{"compound": "MnZrGe2(100) surface", "space_group": "P4/nmm", "system": "11.2-Å-thick slab", "method": "r²SCAN+rVV10", "remark": "doubtful: it includes the strain energy of another functional's geometry", "surface formation energy [J m-2]": 1.93}
{"compound": "Cd2ZnSeTe2", "space_group": "Cmc21", "system": "(010) surface, 7.6 Å film", "method": "GGA-PBEsol", "surface formation energy [J m-2]": 0.26}